First-principles data

Task: estimate the r²SCAN+rVV10//rev-vdW-DF2 result for SiH2Br adsorbed on Si-terminated ZrSi2(021) (axes c < a < b) (remark: the same calculation in rev-vdW-DF2 missed its lab check).
Answer: formation energy (against SiH4(g), HBr(g) and H2(g)) -2.07 eV

Task: estimate the r²SCAN+rVV10//rev-vdW-DF2 result for MoO2(NH3) bound to the (001) face of β-Mo2N terminated by both molybdenum and nitrogen (remark: the same calculation in rev-vdW-DF2 missed its lab check).
Answer: formation energy (against Mo(s), NH3(g), H2O(g) and H2(g)) -3.37 eV

Q: What does DD-PBE0 give for one N atom replacing one O atom in amorphous Ga-Zn oxide (Ga:Zn atomic ratio 2:1) (in place of an O atom that had three Ga neighbors at 1.89, 1.93 and 1.96 Å, Fermi level at the bottom of the conduction band, with 1/2 N2 and 1/2 O2 as references) (remark: a learned potential made the glass; not checked against measurements, and a related check on crystals missed; a single hole may be bound too weakly; one site in one model)?
A: The formation energy (charge 0) is 4.69 eV.

Q: What does optB88-vdW//rev-vdW-DF2 give for Al(C2H5)2 adsorbed on Al/Ir-terminated IrAl(110) (remark: the same calculation in rev-vdW-DF2 missed its lab check)?
A: The formation energy (against Al(s), CH4(g) and H2(g)) is 0.76 eV.

Task: estimate the DD-PBE0 result for the N_O defect in melt-quenched amorphous InGaZnO4 (quench rate: 3 K/ps) (O site with d(O–Zn) = 1.96 Å, d(O–Ga) = 2.02 Å and d(O–In) = 2.19, 2.26 Å in the defect-free cell, ε_F at CBM, μ = ½E(N2) and ½E(O2)) (remark: a learned potential made the glass; not checked against measurements, and a related check on crystals missed; a single hole may be bound too weakly; one site in one model).
Answer: formation energy (charge 0) 4.88 eV

Q: What does rev-vdW-DF2 give for Mo(PhMe) adsorbed on Mo(110) (remark: this method missed its lab check)?
A: The formation energy (against Mo(s), CH4(g) and H2(g)) is 5.44 eV.

Task: estimate the HSE06 result for O-site vacancy in 5:1 In:Zn amorphous oxide (cation atomic ratio) (average of 3 sites, O surrounded by 2 In + 1 Zn, Fermi level set to the CBM, referenced to ½O2) (remark: a learned potential made the glass; not checked against measurements).
Answer: formation energy (charge +2) 1.58 eV

Q: What does optB88-vdW//rev-vdW-DF2 give for CNC(CH3)NC/Ru(10-15) (remark: the same calculation in rev-vdW-DF2 missed its lab check)?
A: The formation energy (against CH4(g), NH3(g) and H2(g)) is 4.15 eV.

Q: What does HSE06 give for N-vacancy defect near the interface between SiO2 and GaN(1-100) (1.8 Å into the GaN from interface 2, at a site bonded to 4 Ga, Fermi level at the VBM of GaN, against N2 molecules) (remark: one site in one model; not checked against measurements)?
A: The formation energy (charge +3) is -0.39 eV, the formation energy (charge 0) is 3.44 eV, the formation energy (charge -1) is 6.58 eV and the formation energy (charge -3) is 15.87 eV.

Task: estimate the optB88-vdW//rev-vdW-DF2 result for CN/CoSi2(110) with mixed Co/Si termination (remark: the same calculation in rev-vdW-DF2 missed its lab check).
Answer: formation energy (against CH4(g), NH3(g) and H2(g)) 2.32 eV

Q: What does r²SCAN give for an O vacancy near the interface of SiO2 on polar 4H-SiC surfaces (5.3 Å into the amorphous SiO2 from interface 2, the C face, (000-1), of 4H-SiC against SiO2, at a site bonded to 2 Si, Fermi level at the VBM of 4H-SiC, against O2 molecules) (remark: one site in one model; not checked against measurements)?
A: The formation energy (charge +2) is 5.59 eV, the formation energy (charge +1) is 6.18 eV and the formation energy (charge 0) is 5.61 eV.

Q: What does rev-vdW-DF2 give for atomic P adsorbed on Rh(111) (remark: this method missed its lab check)?
A: The formation energy (against PH3(g) and H2(g)) is -2.26 eV.

Task: estimate the r²SCAN+rVV10//rev-vdW-DF2 result for SiHBr on the Si-terminated C49-TiSi2(021) surface (a < c < b) (remark: the same calculation in rev-vdW-DF2 missed its lab check; some starts fell apart, so it may be short-lived).
Answer: formation energy (against SiH4(g), HBr(g) and H2(g)) -1.65 eV

Q: What does r²SCAN give for F interstitial in amorphous In-Ga-Zn-O (In:Ga:Zn = 1:2:1) (at a site where it rests at charge -1 as a fluoride ion, with F bonded to Ga at 2.16 Å, Zn at 2.17 Å, In at 2.31 Å, Fermi level at the conduction band minimum, against ½F2) (remark: a learned potential made the glass; not checked against measurements; one site in one model; includes a lasting rearrangement of the glass)?
A: The formation energy (charge -1) is -2.90 eV.

Q: What does DD-PBE0 give for F_O in amorphous In-Ga-Zn-O (In:Ga:Zn = 2:2:1) (parent site O, CN = 3: Ga 1.86 Å, In 2.09 Å, In 2.23 Å, Fermi level: CBM, references: ½F2, ½O2) (remark: a learned potential made the glass; not checked against measurements; one site in one model)?
A: The formation energy (charge +1) is -0.67 eV and the formation energy (charge -1) is -0.05 eV.

Q: What does rev-vdW-DF2 give for CH3NH adsorbed on Si-terminated hexagonal MoSi2(10-11) (remark: this method missed its lab check)?
A: The formation energy (against CH4(g), NH3(g) and H2(g)) is -0.35 eV.

Q: What does optB88-vdW//rev-vdW-DF2 give for SiClF2 adsorbed on Ni-terminated δ-Ni2Si(100) (axes b < a < c) (remark: the same calculation in rev-vdW-DF2 missed its lab check)?
A: The formation energy (against HF(g), SiH4(g), HCl(g) and H2(g)) is -4.85 eV.

Task: estimate the rev-vdW-DF2 result for Pt(cyclo[C(CH2)CHCHCHCH])(CH3)3 adsorbed on Si-terminated PtSi(011) (axes b < a < c) (remark: this method missed its lab check; a pose with a barely broken bond is lower; some starts fell apart, so it may be short-lived).
Answer: formation energy (against Pt(s), CH4(g) and H2(g)) 8.54 eV

Q: What does optB88-vdW//rev-vdW-DF2 give for CHNH adsorbate on NbSi2(10-12), Si-terminated (remark: the same calculation in rev-vdW-DF2 missed its lab check)?
A: The formation energy (against CH4(g), NH3(g) and H2(g)) is 0.85 eV.

Task: estimate the r²SCAN+rVV10//rev-vdW-DF2 result for SiHOC(CF3)(CHC(CF3)(O)) adsorbed on the Ir (111) facet (remark: the same calculation in rev-vdW-DF2 missed its lab check).
Answer: formation energy (against H2O(g), CH4(g), SiH4(g), HF(g) and H2(g)) 6.21 eV

Q: What does rev-vdW-DF2 give for Ti(CH3)(NH3)Cp2 adsorbed on N/Ti-terminated TiN(100) (remark: this method missed its lab check)?
A: The formation energy (against Ti(s), CH4(g), NH3(g) and H2(g)) is 9.63 eV.

Q: What does rev-vdW-DF2 give for O* on Ni(111) (remark: this method missed its lab check)?
A: The formation energy (against H2O(g) and H2(g)) is -0.05 eV.

Task: estimate the r²SCAN+rVV10//rev-vdW-DF2 result for Ta(CH3NCH2) adsorbate on Al3Ta(110), Al-terminated (remark: the same calculation in rev-vdW-DF2 missed its lab check).
Answer: formation energy (against Ta(s), CH4(g), NH3(g) and H2(g)) 2.99 eV

Task: estimate the HISS result for a-HfO2/a-InGaZnO4 interface with a nearby oxygen vacancy (a-HfO2 side, 0.7 Å from interface 2, local coordination 2 Hf + 1 Zn, Fermi level at the valence band maximum of a-InGaZnO4, O2 molecule reference) (remark: one site in one model; not checked against measurements).
Answer: formation energy (charge 0) 5.24 eV

Q: What does r²SCAN give for F_i in a-Ga2O3 (site occupied as fluoride at defect charge -1, F shared by two Ga cations 2.03 and 2.08 Å away, electron chemical potential at the CBM, ½F2 reference state) (remark: a learned potential made the glass; not checked against measurements; one site in one model)?
A: The formation energy (charge -1) is -3.48 eV.

Task: estimate the HSE06 result for amorphous gallium zinc oxide (Ga:Zn = 1:2 in atomic ratio) with interstitial fluorine (fluoride site at q = -1, F–Zn bond lengths 2.04, 2.07 and 2.23 Å, E_F at the CBM, referenced to ½F2) (remark: a learned potential made the glass; not checked against measurements; one site in one model).
Answer: formation energy (charge -1) -3.57 eV

Task: estimate the HISS result for N_O in amorphous In-Ga-Zn-O (In:Ga:Zn = 10:1:1) (site-averaged, E_F at the CBM, relative to ½N2 and ½O2) (remark: a learned potential made the glass; not checked against measurements, and a related check on crystals missed; a single hole may be bound too weakly).
Answer: formation energy (charge 0) 4.74 eV

Task: estimate the rev-vdW-DF2 result for CH3CCHC(CH2)O on the Sc/Si-terminated ScSi(010) surface (c < a < b setting) (remark: this method missed its lab check).
Answer: formation energy (against CH4(g), H2O(g) and H2(g)) 3.70 eV

Task: estimate the HISS result for interstitial molecular N2 in amorphous In-Ga-Zn-O with In:Ga:Zn of 2:1:3 (E_F = E_C, N2 gas reference, site bordering a void, molecular N2 for q = 0, one N without metal bonds, the other with N–Zn bond length 2.20 Å) (remark: a learned potential made the glass; not checked against measurements; without dispersion; one site in one model).
Answer: formation energy (charge 0) 1.74 eV

Q: What does r²SCAN give for N_O in amorphous In-Ga-Zn-O (In:Ga:Zn = 3:1:1) (parent site O, CN = 3: Ga 1.83 Å, In 2.07 Å, In 2.20 Å, Fermi level: CBM, references: ½N2, ½O2) (remark: a learned potential made the glass; not checked against measurements, and a related check on crystals missed; one site in one model)?
A: The formation energy (charge +1) is 5.00 eV.

Q: What does optB88-vdW//rev-vdW-DF2 give for Hf(N(CH3)2) adsorbed on Hf/N-terminated HfN(100) (remark: the same calculation in rev-vdW-DF2 missed its lab check; the program warned about an electronic state)?
A: The formation energy (against Hf(s), CH4(g), NH3(g) and H2(g)) is 1.75 eV.

Q: What does r²SCAN give for H interstitial near the Si(001) interface with HfO2 (0.9 Å into the Si from interface 1, the upper (001) face of Si against HfO2, bonded to 1 O at charge +1, bonded to 1 Si at charge -1, Fermi level at the VBM of Si, against H2 molecules) (remark: one site in one model; its depth differs with its charge; not checked against measurements)?
A: The formation energy (charge +1) is 0.22 eV.